Calculated properties

## Zn on Hf's site near the interface of amorphous HfO2 on amorphous InGaZnO4, 0.5 Å into the amorphous HfO2 from interface 2, at a site bonded to 8 O
HSE06 results
remark: one site in one model; a metastable level; includes a wider rearrangement of the stack; involves a charge at which the stack's own anions bond to each other; not converged with the cell's size; this method missed its lab check
transition level above valence band of amorphous HfO2 (+1/0): 0.77 eV
transition level below conduction band of amorphous HfO2 (+1/0): 4.78 eV

## an O vacancy with added F near the interface of amorphous HfO2 on amorphous SiO2, 1.5 Å into the amorphous SiO2 from interface 1
TASK results
remark: one site in one model; the same calculation in HSE06 missed its lab check
transition level above valence band of amorphous HfO2 (+1/-1): 4.35 eV

## an O vacancy near the interface of HfO2 on GaAs(110), 0.0 Å into the GaAs from interface 1, the upper (110) face of GaAs against HfO2, at a site bonded to 1 Ga + 1 Hf
HSE06 results
remark: one site in one model; one charge is only metastable; this method missed its lab check
transition level above valence band of amorphous HfO2 (+1/0): 3.36 eV
transition level below conduction band of amorphous HfO2 (+1/0): 2.19 eV

## interstitial Ag atom in the vicinity of the a-HfO2/a-InGaZn4O7 interface, located 3.7 Å inside the amorphous InGaZn4O7 layer from interface 2, coordinated by 4 O at charge +5 and by 3 O + 3 Zn at charge +1
HSE06 results
remark: one site in one model; a metastable level; the glass itself may hold the carrier; includes a wider rearrangement of the stack; involves a charge at which the stack's own anions bond to each other; the defect moves or rebonds away from this site; its depth differs with its charge
transition level above valence band of amorphous HfO2 (+3/+2): 1.55 eV
transition level below conduction band of amorphous HfO2 (+3/+2): 4.01 eV

## H interstitial close to the Ge(001)/HfO2 interface, 0.5 Å into the Ge from interface 2, the lower (001) face of Ge against HfO2, bonded to 1 O at charge +1, bonded to 1 O at charge -1
HSE06 results
remark: one site in one model; one charge is only metastable; the H stays a proton, with its electrons on the stack's own atoms; its depth differs with its charge; this method missed its lab check
transition level above valence band of amorphous HfO2 (0/-1): 0.18 eV
transition level below conduction band of amorphous HfO2 (0/-1): 5.37 eV

## an O vacancy with added H near the interface of amorphous HfO2 on amorphous Al2O3, 0.9 Å into the amorphous HfO2 from interface 1
TASK results
remark: one site in one model; the passivant doesn't stay bonded at the defect; includes a wider rearrangement of the stack; the same calculation in HSE06 missed its lab check
transition level above valence band of amorphous HfO2 (+3/+1): 2.64 eV

## interstitial O atom in the vicinity of the a-HfO2/a-In2O3 interface, in amorphous In2O3, 2.3 Å away from interface 2, relaxed coordination 1 × In + 1 × O in charge state +2 and 3 × In in charge state -2
HSE06 results
remark: one site in one model; the glass itself may hold the carrier; not converged with the cell's size; this method missed its lab check
transition level above valence band of amorphous HfO2 (+1/0): 1.44 eV
transition level below conduction band of amorphous HfO2 (+1/0): 4.11 eV

## substitutional Ge on an In site near the amorphous HfO2/amorphous In3GaZn2O8 interface, d = 0.7 Å from interface 2 into a-In3GaZn2O8, local coordination 6 × O
HSE06 results
remark: one site in one model; one charge is only metastable; this method missed its lab check
transition level above valence band of amorphous HfO2 (+1/-1): 3.27 eV
transition level below conduction band of amorphous HfO2 (+1/-1): 2.29 eV